DFT results

gas-phase reaction MoFCl4 → MoCl4 + F
functional: a collision-limit estimate on ωB97M(2)//PBE0-D3(BJ)
remark: not checked against measurements
upper-limit estimate of log10(k∞ / s⁻¹) at T = 200 °C: -19.2
upper-limit estimate of log10(k∞ / s⁻¹) at T = 300 °C: -13.0
upper-limit estimate of log10(k∞ / s⁻¹) at T = 400 °C: -8.6

the gas-phase reaction SnCl3Br → SnCl2Br + Cl
functional: a collision-limit estimate on ωB97M-V//PBE0-D3(BJ)
remark: not checked against measurements
upper-limit estimate of log10(k∞ / s⁻¹) at T = 200 °C: -20.6
upper-limit estimate of log10(k∞ / s⁻¹) at T = 300 °C: -14.0
upper-limit estimate of log10(k∞ / s⁻¹) at T = 400 °C: -9.3

gas-phase reaction BMe2Et → BMeEt + Me
functional: a collision-limit estimate on PBE0-D3(BJ)
remark: not checked against measurements
upper-limit estimate of log10(k∞ / s⁻¹) at T = 200 °C: -27.5
upper-limit estimate of log10(k∞ / s⁻¹) at T = 300 °C: -19.4
upper-limit estimate of log10(k∞ / s⁻¹) at T = 400 °C: -13.7

gas-phase reaction [BCl2(NH2)]2 → 2 BCl2(NH2)
functional: a collision-limit estimate on PBE0-D3(BJ)
remark: not checked against measurements
upper-limit estimate of log10(k∞ / s⁻¹) at T = 200 °C: 12.0

gas-phase reaction PH → P + H
functional: a collision-limit estimate on ωB97M-V//PBE0-D3(BJ)
remark: not checked against measurements
upper-limit estimate of log10(k∞ / s⁻¹) at T = 200 °C: -18.8
upper-limit estimate of log10(k∞ / s⁻¹) at T = 300 °C: -12.9
upper-limit estimate of log10(k∞ / s⁻¹) at T = 400 °C: -8.8

gas-phase reaction Nb(NtBu)(NH2)3 → Nb(NtBu)(NH2)2 + NH2
functional: a collision-limit estimate on CCSD(T)//PBE0-D3(BJ)
remark: not checked against measurements
upper-limit estimate of log10(k∞ / s⁻¹) at T = 200 °C: -24.1
upper-limit estimate of log10(k∞ / s⁻¹) at T = 300 °C: -16.7
upper-limit estimate of log10(k∞ / s⁻¹) at T = 400 °C: -11.5

gas-phase reaction TiCp(NMe2)3 → Ti(NMe2)3 + Cp
functional: a collision-limit estimate on PBE0-D3(BJ)
remark: not checked against measurements
upper-limit estimate of log10(k∞ / s⁻¹) at T = 200 °C: -14.7
upper-limit estimate of log10(k∞ / s⁻¹) at T = 300 °C: -8.6
upper-limit estimate of log10(k∞ / s⁻¹) at T = 400 °C: -4.3

the gas-phase reaction MgI2 → MgI + I
functional: a collision-limit estimate on PBE0-D3(BJ)
remark: not checked against measurements
upper-limit estimate of log10(k∞ / s⁻¹) at T = 200 °C: -18.5
upper-limit estimate of log10(k∞ / s⁻¹) at T = 300 °C: -12.4
upper-limit estimate of log10(k∞ / s⁻¹) at T = 400 °C: -8.1